Computed values

CaMg₃Te₄ (space group No. 221) by B1WC (remark: doubtful: it includes the strain energy of another functional's geometry) → energy of mixing from CaTe and MgTe in the Fm-3m structure 42.00 meV/atom
ZnInAl (space group No. 129) by PET-OMAD-S (machine-learned potential) → lowest optical phonon at the zone centre (negative if imaginary) 69.72 cm⁻¹
4H-Cu (space group No. 194) by hybrid DFT (HSE06) (remark: doubtful) → mean Fermi velocity 13.78 10⁵ m/s
Ca₂PtAuP₂ (space group No. 38) by DFT (r2SCAN) → density of states within about 0.4 eV of the Fermi level 0.268 states/eV per atom, highest zone-centre vibration of the computed cell 365.7 cm⁻¹
AuIrTe₂ (space group No. 166) by hybrid DFT (HSE06) → mean distance to the nearest neighbour 2.604 Å, lattice constant a 4.018 Å, lattice constant c 23.23 Å, mean distance from the Te site to its 4 nearest neighbours 2.635 Å
Ag₂HgGeSe₄ (space group No. 121) by PET-OMAD-S (machine-learned potential) → lowest optical phonon at the zone centre (negative if imaginary) -45.87 cm⁻¹
MgHf₂Ir₃ (space group No. 123), in the unit cell of MgNb₂Ir₃ by DFT (PBEsol) → phonon-limited resistivity at 300 K 11.7 μΩ cm
RuNiZn₂ (space group No. 123) by BLYP → volume 13.7 Å³/atom